With PET-OMAD-S (machine-learned potential), we obtain for TaSn2S6 (tantalum tin sulfide) (R-3, No. 148) (remark: doubtful: it includes the strain energy of another functional's geometry) a formation energy of -0.63 eV per atom.
With DFT-r2SCAN, we obtain for intermetallic Nb8Mo6FeNi (Fmmm, No. 69) a first-shell Ni bond distance (max.) of 3.209 Å.
With SOGGA11-X, we obtain for InAl5As3P3 (P3m1, No. 156) a computed VBM–CBM gap of 3.16 eV.
With SevenNet-l3i5 (machine-learned potential), we obtain for MgK2SnS4 (P-42m) a C44 of 4.77 GPa and a Voigt-Reuss-Hill Poisson ratio ν_VRH of 0.379.